Calculations on the reaction in which aqueous acid, as H3O⁺, hydrolyzes the Ge–N bond of a Ge(OH)3-NH2 cluster mimicking an oxidized germanium nitride surface (with 3 extra explicit water molecules and 1 M etchant, via an associative route) with ωB97M-V/SMD//B3LYP-D4 (remark: this method missed its lab check; the change with temperature is unreliable) yield a Δ‡G at 80 °C (greatest increase from the reactants or any preceding local minimum) of 48.9 kJ/mol, a log10 of the Eyring rate constant per bond (s⁻¹) at 80 °C and 1 M etchant of 5.6, a Δ‡G at 160 °C (greatest increase from the reactants or any preceding local minimum) of 50.1 kJ/mol and a log10 of the Eyring rate constant per bond (s⁻¹) at 160 °C and 1 M etchant of 6.9.

With binary-encounter-Bethe (BEB) theory on Hartree-Fock orbitals with an ωB97M-V threshold, we obtain for gaseous Rh(OMe)3 (name: trimethoxorhodium) (remark: not checked against measurements; Hartree-Fock's electronic state may differ from DFT's) a 70 eV total electron ionisation (EI) cross-section of 16.9 Å², a 100 eV total electron ionisation (EI) cross-section of 17.1 Å², a 200 eV total electron ionisation (EI) cross-section of 14.5 Å², a 500 eV total electron ionisation (EI) cross-section of 8.91 Å² and a 1000 eV total electron ionisation (EI) cross-section of 5.51 Å².

Calculations on an O atom (neighbours Ga at 2.03 Å (which has 5 O), Ga at 2.07 Å (4 O), In at 2.13 Å (5 O), In at 2.24 Å (4 O); 2.48 Å from the defect) at an O vacancy holding one H (charge 0; as H on metal; the missing O was bonded to 3 In and 1 Ga; nearest metals Ga at 1.8 Å, In at 2.2 Å, In at 2.4 Å, In at 2.8 Å and Ga at 3.0 Å) in amorphous oxide of In and Ga in the atomic ratio 1:2 with HSE06 on r2SCAN geometries (remark: a learned potential made the glass; this form is never the stable one in HSE06) yield a s-channel spin population in the atom's projector augmented-wave sphere of 0.006 electrons and a p-orbital spin population in the atom's PAW sphere of 0.047 electrons.

With B2GP-PLYP-D3(BJ)//ωB97X-D3(BJ), we obtain for the gas-phase ion-pair formation e⁻ + ZnMe(NC4H8) → Zn(NC4H8)⁺ + CH3⁻ + e⁻ (ligand: pyrrolidino) (remark: not checked against measurements) a 0 K thermochemical threshold energy of 10.22 eV.

With B2GP-PLYP-D3(BJ)//ωB97X-D3(BJ), we obtain for the removal of one fluorine atom from an isolated WH2F3 molecule to leave WH2F2 (remark: not checked against measurements; a ground state's spin is unsure) a bond strength (BDE, 0 K) of 4.76 eV.

With DFT-LDA, we obtain for Pca21-phase HfO2 doped with 12.5% La and 6.25% Ti (cation-site basis) and containing 3.12% compensating O vacancies (O-site basis) (cell and ions relaxed to zero stress, single Hf26La4Ti2O62 SQS cell) (remark: the polar phase is strongly distorted) a tr(ε^S)/3 (static, relative) of 27.8, a long-axis (a) static dielectric constant, strain-clamped of 24.6, a κ along b (static, fixed strain) of 26.9 and a κ along the polar axis c (static, fixed strain) of 32.0.

Calculations on interstitial O in amorphous In-Ga oxide (In:Ga = 3:1) (charge 0, as a peroxide ion, with O bonded to Ga at 2.07 Å, In at 2.25 Å, In at 2.61 Å, and O bonded to In at 2.05 Å, In at 2.19 Å) with r²SCAN (remark: a learned potential made the glass) yield a r(O–O) of 1.464 Å, a wavenumber of the highest harmonic normal mode of the defect in a frozen host of 911 cm⁻¹ and an average partial charge of that oxygen from Bader analysis of -0.71 e.

With LAK ΔSCF on r2SCAN geometries, we obtain for an O atom (neighbours Ga at 1.83 Å (which has 4 O), In at 2.11 Å (5 O), In at 2.14 Å (5 O)) in In-Ga-Zn oxide (amorphous, 4:2:3 metal atomic ratio) (pristine structure from quench run 2) (remark: not checked against measurements; a learned potential made the glass) an oxygen 1s core-level binding energy minus its mean value in the film without defects of -0.25 eV.